Calculated properties

Q: What does DFT (LDA) give for Hf₂Ni₃Si₄ (P3̄m1)?
A: The calculated electronic band gap is 0.00 eV.

Q: What does PET-MAD-S 1.6 (machine-learned potential) give for Nb₉AsO₂₅ (P4/n) (uniaxial strain ∥ [110]: +3%)?
A: The energy relative to the unstrained structure is 7.002 meV per atom and the axial stress under uniaxial loading (tensile positive) is 5.440 GPa.